DFT results

In3Se2S2 in Imma, No. 74 by r2SCAN → density 5.21 g/cm³, energy above competing phases 83 meV/atom, cohesive energy 3.24 eV/atom, states at Fermi level 0.32 per eV per atom